FeGa2Al6(10-10) surface (space group No. 189), 6.1 Å film by PBEsol+DMFT → maximum dynamically screened moment of a d shell in the paramagnetic state 0.668 Bohr magnetons, largest instantaneous d-electron local moment 1.711 Bohr magnetons, quasiparticle mass enhancement 1.439
La2IrGe3 (space group No. 69), iron-on-iridium substitution (Fe_Ir), 1 in 4 by PBEsol+DMFT → maximum dynamically screened moment of a d shell in the paramagnetic state 2.081 Bohr magnetons, largest instantaneous d-electron local moment 2.418 Bohr magnetons
MnAu12Ag3 (space group No. 123), indium-on-silver substitution (In_Ag) (site 1 of 2), 1 in 6 by PBEsol+DMFT → maximum dynamically screened moment of a d shell in the paramagnetic state 3.831 Bohr magnetons, largest instantaneous d-electron local moment 3.906 Bohr magnetons
Co2Ag (space group P-3m1) by PBEsol+DMFT → maximum dynamically screened moment of a d shell in the paramagnetic state 1.061 Bohr magnetons, largest instantaneous d-electron local moment 1.702 Bohr magnetons, quasiparticle mass enhancement 2.759
RuCo2Pt2Al5 (space group No. 38) by PBEsol+DMFT → maximum dynamically screened moment of a d shell in the paramagnetic state 0.233 Bohr magnetons, largest instantaneous d-electron local moment 1.354 Bohr magnetons, quasiparticle mass enhancement 1.312
ScTi3Co16Au4 (space group No. 215) by PBEsol+DMFT → maximum dynamically screened moment of a d shell in the paramagnetic state 0.716 Bohr magnetons, largest instantaneous d-electron local moment 1.629 Bohr magnetons, quasiparticle mass enhancement 2.173
Sr3FeN3 (space group No. 176), neutral lithium at an interstitial site (Li_i), 28-atom cell by PBEsol+DMFT → maximum dynamically screened moment of a d shell in the paramagnetic state 2.817 Bohr magnetons, largest instantaneous d-electron local moment 3.058 Bohr magnetons
PdNi3(110) surface (space group No. 123), 5.5 Å film by PBEsol+DMFT → maximum dynamically screened moment of a d shell in the paramagnetic state 0.818 Bohr magnetons, largest instantaneous d-electron local moment 1.048 Bohr magnetons, quasiparticle mass enhancement 7.036
chalcopyrite ZnSnAs2, vanadium-on-tin substitution, 1 in 8 by PBEsol+DMFT → maximum dynamically screened moment of a d shell in the paramagnetic state 1.523 Bohr magnetons, largest instantaneous d-electron local moment 2.246 Bohr magnetons
Ni2CuAuTe8 (space group No. 12) by PBEsol+DMFT → maximum dynamically screened moment of a d shell in the paramagnetic state 0.118 Bohr magnetons, largest instantaneous d-electron local moment 1.023 Bohr magnetons, quasiparticle mass enhancement 1.122
Rb2KRhCl6 (space group No. 164), neutral chlorine vacancy (V_Cl), 30-atom cell by PBEsol+DMFT → maximum dynamically screened moment of a d shell in the paramagnetic state 0.899 Bohr magnetons, largest instantaneous d-electron local moment 1.227 Bohr magnetons
Mo7CrN8 (space group No. 156) by PBEsol+DMFT → maximum dynamically screened moment of a d shell in the paramagnetic state 0.428 Bohr magnetons, largest instantaneous d-electron local moment 1.909 Bohr magnetons
La2Mo2O7 (space group I41/amd) by PBEsol+DMFT → maximum dynamically screened moment of a d shell in the paramagnetic state 1.710 Bohr magnetons, largest instantaneous d-electron local moment 2.162 Bohr magnetons
CaCo2BP(100) surface (space group No. 107), 3.6 Å film by PBEsol+DMFT → maximum dynamically screened moment of a d shell in the paramagnetic state 0.486 Bohr magnetons, largest instantaneous d-electron local moment 1.477 Bohr magnetons, quasiparticle mass enhancement 1.712
Mo3VSe8 (space group No. 187) by PBEsol+DMFT → maximum dynamically screened moment of a d shell in the paramagnetic state 0.594 Bohr magnetons, largest instantaneous d-electron local moment 1.879 Bohr magnetons
TiGa2(001) surface (space group No. 141), 6.0 Å film by PBEsol+DMFT → maximum dynamically screened moment of a d shell in the paramagnetic state 0.170 Bohr magnetons, largest instantaneous d-electron local moment 1.657 Bohr magnetons, quasiparticle mass enhancement 1.195
FePtCuNi2 (space group No. 6) by PBEsol+DMFT → maximum dynamically screened moment of a d shell in the paramagnetic state 2.410 Bohr magnetons, largest instantaneous d-electron local moment 2.687 Bohr magnetons
CoPtPdNi5 (space group P4/mmm) by PBEsol+DMFT → maximum dynamically screened moment of a d shell in the paramagnetic state 1.643 Bohr magnetons, largest instantaneous d-electron local moment 1.900 Bohr magnetons
MoMnIrSi(110) surface (space group No. 216), 6.3 Å film by PBEsol+DMFT → maximum dynamically screened moment of a d shell in the paramagnetic state 3.483 Bohr magnetons, largest instantaneous d-electron local moment 3.663 Bohr magnetons
NaRhS2 (space group P-3m1), (10-10) surface, 9.3 Å film by PBEsol+DMFT → maximum dynamically screened moment of a d shell in the paramagnetic state 0.034 Bohr magnetons, largest instantaneous d-electron local moment 1.175 Bohr magnetons
Fe6ZnInN2 (space group Fm-3m), neutral Fe-on-In antisite, 40-atom cell by PBEsol+DMFT → maximum dynamically screened moment of a d shell in the paramagnetic state 2.724 Bohr magnetons, largest instantaneous d-electron local moment 2.929 Bohr magnetons
CsFeMo2O8 (space group No. 147), neutral molybdenum vacancy (V_Mo), 36-atom cell by PBEsol+DMFT (remark: not the ground state) → maximum dynamically screened moment of a d shell in the paramagnetic state 4.649 Bohr magnetons, largest instantaneous d-electron local moment 4.685 Bohr magnetons
Sc3FeC3 (space group No. 63) by PBEsol+DMFT → maximum dynamically screened moment of a d shell in the paramagnetic state 0.467 Bohr magnetons, largest instantaneous d-electron local moment 1.766 Bohr magnetons
Mg2Fe3Sn (space group No. 166), cadmium-on-magnesium substitution (Cd_Mg), 1 in 8 by PBEsol+DMFT → maximum dynamically screened moment of a d shell in the paramagnetic state 1.745 Bohr magnetons, largest instantaneous d-electron local moment 2.278 Bohr magnetons
TiAgIn (space group C2/m), (100) surface, 14.3 Å film by PBEsol+DMFT → maximum dynamically screened moment of a d shell in the paramagnetic state 0.846 Bohr magnetons, largest instantaneous d-electron local moment 1.820 Bohr magnetons, quasiparticle mass enhancement 1.694
MnFePt2Ni8 (space group No. 12) by PBEsol+DMFT → maximum dynamically screened moment of a d shell in the paramagnetic state 3.710 Bohr magnetons, largest instantaneous d-electron local moment 3.844 Bohr magnetons
Rb2TiF5 (space group No. 123) by PBEsol+DMFT → maximum dynamically screened moment of a d shell in the paramagnetic state 0.978 Bohr magnetons, largest instantaneous d-electron local moment 1.224 Bohr magnetons
A15 Nb3Ge, lithium-on-germanium substitution (Li_Ge), 25% Li by PBEsol+DMFT → maximum dynamically screened moment of a d shell in the paramagnetic state 0.139 Bohr magnetons, largest instantaneous d-electron local moment 1.739 Bohr magnetons
ZrMnGa5 (space group P4/mmm) by PBEsol+DMFT → maximum dynamically screened moment of a d shell in the paramagnetic state 1.655 Bohr magnetons, largest instantaneous d-electron local moment 2.426 Bohr magnetons
DyNi2Ge2(100) surface (space group No. 139), 4.0 Å film by PBEsol+DMFT → maximum dynamically screened moment of a d shell in the paramagnetic state 0.060 Bohr magnetons, largest instantaneous d-electron local moment 0.988 Bohr magnetons, quasiparticle mass enhancement 1.135
FeCoNi8 (space group No. 83) by PBEsol+DMFT → maximum dynamically screened moment of a d shell in the paramagnetic state 2.505 Bohr magnetons, largest instantaneous d-electron local moment 2.741 Bohr magnetons
Al4Co4Ni4Cu3Ag (space group No. 71) by PBEsol+DMFT → maximum dynamically screened moment of a d shell in the paramagnetic state 0.532 Bohr magnetons, largest instantaneous d-electron local moment 1.454 Bohr magnetons, quasiparticle mass enhancement 1.800